Computed values

compound, symmetry, system, measured, method, remark, computed E_gap [eV]
PdPBr, #19, "biaxial ε∥ = -1%, (100) plane", -, DFT-PBEsol, doubtful: the gap is so narrow that the bands may be crossed or inverted, 0.14
hexagonal Rb3Sb, P63/mmc, +2.4% biaxial strain in the (0001) plane, "unstrained Rb3Sb (β, cubic): band gap = 1.0 eV", PBE0@PBE, -, 1.24
TiTaSiGe, Pmmm, -4.5% biaxial strain in the (001) plane, -, DFT (LDA), -, 0.00
BaCuGaP₂, #119, -, -, rev-vdW-DF2, -, 0.00
Zn₂HfSiO₆, #146, under 4 GPa, -, DFT-r2SCAN, -, 4.31
Mg2SnO4, Fd-3m, on the lattice of Mg2GeO4, -, vdW-DF-C09, -, 2.39
Pb₂TiRuO₆, #87, uniaxial strain ε = +0.8% along [001], -, DFT-HSE06, -, 0.00
ZrSi3CGe3, R3m, -, -, DFT-r2SCAN, -, 0.00